Simulation summary

rev-vdW-DF2 run on reaction Ti(N(CH3)2)3(Cp)* → Ti(N(CH3)2)2(Cp)* + N(CH3)2* on N/Ti-terminated TiN(100) finished: Ti–N distance in the transition state, breaking bond = 2.78 Å, imaginary frequency of the transition state (magnitude, rigid slab) = 148 cm^-1, q_ads(TS), net Bader charge = -0.49 e, ΔZPE‡ (forward) = 0.03 eV